Computed values

| formula | space group | system | functional | result |
|---|---|---|---|---|
| orthorhombic ZrLa2CaO6 | Ibca | - | r²SCAN | mass density 5.23 g/cm³; energy above the convex hull of competing phases 78 meV/atom; cohesive energy per atom 6.85 eV/atom |
| orthorhombic ZrAgRbTeSe2(112) surface | Cmcm | - | r2SCAN+rVV10 | surface energy γ 0.48 J/m2 |
| Na2Ba9Sn3O4 | Cmmm | (041) surface | r2SCAN+rVV10 | surface energy γ 0.64 J/m2 |
| triclinic K15Ga15O28NH2F3 | P1 | - | derived from HSE06, and from the study of self-trapping (r2SCAN, with the carrier's self-interaction removed), with any spin-orbit correction | calculated band gap (including any spin-orbit correction) minus the self-trapped hole level depth 1.91 eV |
| hexagonal Ta (tantalum) | P6/mmm | - | r²SCAN | heat of formation 0.11 eV/atom |
| trigonal TiGaF7 | P3_121 | - | r²SCAN | magnetic moment per atom 0.00 μ_B/atom |
| cubic Sc7C2O6(100) surface | Fm-3m | - | r²SCAN | surface energy γ 1.20 J/m2 |
| monoclinic Be4CdTe5 | C2 | - | an optimally tuned hybrid (PBE-based) | tuned short-range Fock exchange fraction α 35.6 %; WF spread Ω for the orbital used to tune the hybrid 3.36 Å² |
| orthorhombic gadolinium scandate | - | neutral V_Sc | r²SCAN | net magnetic moment of the vacancy supercell relative to the pristine supercell 1 Bohr magnetons |
| CsBa4Sr2TiRu4O18 | P-3m1 | - | r2SCAN+rVV10 | mass density 5.81 g/cm³; energy above the convex hull of competing phases 47 meV/atom; cohesive energy per atom 5.55 eV/atom; total DOS at the Fermi energy 0.10 per eV per atom |
| ScNiSi2 | Cmcm | - | r²SCAN | cell volume per atom 14.7 Å³ per atom |
| monoclinic AlBeMgCuS4 | Pc | Ni_Cu | the study of a defect (r2SCAN, along one configuration coordinate) | width of the acceptor-related luminescence band at room temperature 0.32 eV; defect Huang-Rhys factor S 6.7 |
| orthorhombic Ir2La2CsSi8 | Cmmm | - | r²SCAN | mass density 6.04 g/cm³; energy above the convex hull of competing phases 147 meV/atom; cohesive energy per atom 5.19 eV/atom; total DOS at the Fermi energy 0.33 per eV per atom |
| monoclinic Zr6Tb6N11 | Cm | dilute O solute | r²SCAN | ΔH_sol(O on N site) -5.90 eV; ΔH_sol(O on N site) at saturation 0.90 eV; ΔV per O-for-N substitution -0.4 Å3 |
| rhombohedral PdTiTa2P6O24 | R3 | - | r2SCANh | magnetic moment per atom 0.00 μ_B/atom |
| rhombohedral Th2SiC(10-14) surface | R-3m | - | r2SCAN+rVV10 | work function Φ 3.67 eV |